Calculated properties

Crystal, Space group, System, Method, Remark, Result
Nb2Zr2HfC2N3, "Imm2, No. 44", uniaxial [100] strain of +0.8%, MACE-MPA-0 (machine-learned potential), -, E_strain 0.802 meV atom⁻¹; axial stress under uniaxial loading (tensile positive) 2.697 GPa
sodium thallium oxide (NaTlO), "P63mc, No. 186", "+1% equibiaxial strain in (0001), other strain components zero", PET-OMat-S (machine-learned potential), -, E_strain 1.030 meV atom⁻¹; mean in-plane stress σ∥ (positive = tensile) 0.758 GPa
Ge4SSe2Te, "Pm, No. 6", uniaxial [100] strain of +2.4%, rev-vdW-DF2, -, E_strain 0.799 meV atom⁻¹; axial stress under uniaxial loading (tensile positive) 0.460 GPa
cobalt nickel silicide (CoNiSi4), "P4/mmm, No. 123", "+2% strain along [001], no Poisson relaxation", PET-OMat-S (machine-learned potential), -, E_strain 2.951 meV atom⁻¹; axial stress under uniaxial loading (tensile positive) 3.552 GPa
zinc molybdenum tungsten nitride (Zn6MoWN8), "Pm, No. 6", "+1.5% equibiaxial strain in (010), other strain components zero", MACE-MPA-0 (machine-learned potential), -, E_strain 5.177 meV atom⁻¹; mean in-plane stress σ∥ (positive = tensile) 4.231 GPa
niobium molybdenum nitride (NbMoN2), "P63/mmc, No. 194", "+3% equibiaxial strain in (0001), other strain components zero", PET-OMAD-S (machine-learned potential), -, E_strain 39.09 meV atom⁻¹; mean in-plane stress σ∥ (positive = tensile) 19.19 GPa
alpha-TeO2, P41212, +1.5% biaxial strain in the (100) plane, GGA-PBEsol, -, E_strain 1.303 meV atom⁻¹; mean in-plane stress σ∥ (positive = tensile) 1.064 GPa
ZrWMo, Imma, +1% biaxial strain in the (001) plane, MACE-MPA-0 (machine-learned potential), -, E_strain 2.955 meV atom⁻¹; mean in-plane stress σ∥ (positive = tensile) 2.545 GPa
zirconium tin selenide (ZrSnSe4), "P2/m, No. 10", "+3% equibiaxial strain in (100), other strain components zero", DFT-LDA, -, E_strain 16.64 meV atom⁻¹; mean in-plane stress σ∥ (positive = tensile) 3.437 GPa
ordered Ga0.25In0.75N, "P3m1, No. 156", shear strain of +1.8% between the [11-20] and [0001] directions, PBE+SOC, -, E_strain 0.706 meV atom⁻¹; shear stress τ 0.829 GPa
barium calcium zirconium oxide (Ba4CaZr5O15), "Cmmm, No. 65", uniaxial [001] strain of -1%, GGA-PBE, -, E_strain 1.252 meV atom⁻¹; axial stress under uniaxial loading (tensile positive) -2.759 GPa
zirconium aluminum carbide (Zr4Al3C6), "P63/mmc, No. 194", uniaxial [0001] strain of +1.5%, MACE-MPA-0 (machine-learned potential), -, E_strain 2.746 meV atom⁻¹; axial stress under uniaxial loading (tensile positive) 4.702 GPa
delta2-MoN, -, (11-20) plane strained biaxially by -1.6%, SevenNet-l3i5 (machine-learned potential), -, E_strain 9.471 meV atom⁻¹; mean in-plane stress σ∥ (positive = tensile) -9.198 GPa
AlGaScY2N5, "Cm, No. 8", uniaxial [100] strain of -1.5%, GGA-PBEsol, -, E_strain 2.273 meV atom⁻¹; axial stress under uniaxial loading (tensile positive) -3.949 GPa
rubidium potassium manganese fluoride (RbKMnF4), "I4mm, No. 107", (100) plane strained biaxially by +1.5%, SevenNet-0+D3(BJ) (machine-learned potential), -, E_strain 1.993 meV atom⁻¹; mean in-plane stress σ∥ (positive = tensile) 1.169 GPa
alpha-FeBiO3, -, (10-10) plane strained biaxially by -2%, PET-OMat-S (machine-learned potential), not the ground state, E_strain 5.431 meV atom⁻¹; mean in-plane stress σ∥ (positive = tensile) -3.441 GPa